{"formula": "manganese rhodium arsenide (MnRhAs)", "sg": "No. 186", "case": "(11-20)-oriented surface, 4.0 Å thin film", "xc": "HSE06", "total magnetic moment per atom [μB/atom]": 1.49}
{"formula": "nickel gallium phosphide (Ni7GaP2)", "sg": "No. 139", "xc": "MACE-MPA-0 (machine-learned potential)", "G_H [GPa]": 72.40, "Hill-averaged Young's modulus [GPa]": 191.9, "elastic modulus C11 [GPa]": 258.8, "elastic modulus C12 [GPa]": 127.9, "elastic modulus C13 [GPa]": 156.4, "elastic modulus C33 [GPa]": 249.3}